First-principles data

Calculations on ErMn<sub>2</sub>Ge<sub>2</sub>(100) [No. 139] (5.8 Å thick film) with PBEsol+DMFT yield a maximum long-time d-shell magnetic moment in the paramagnetic phase of 2.951 μB and a largest instantaneous d-electron local moment of 3.232 μB. With optB88-vdW, we obtain for Cr<sub>6</sub>CoRu [No. 200] a calculated E<sub>g</sub> of 0.00 eV. Calculations on a neutral Fe antisite on the P site (FeP) in ThFe<sub>4</sub>P<sub>12</sub> [No. 204] (simulation box of 34 atoms) with DFT (PBEsol) yield an average outward breathing displacement of the defect's nearest neighbours of -0.047 Å and a greatest distance moved by any host atom of 0.172 Å. Measurements on MgSnO3 (phase not stated) find an optical gap of 3.38 eV (film, direct allowed, spray-deposited from 1:1 Mg:Sn solution, annealed at 500 C, Tauc plot). Calculations on LiNbO3-type magnesium metastannate(11-20) (7.9 Å thick film) with hybrid DFT (HSE06) yield a calculated E<sub>g</sub> of 2.78 eV.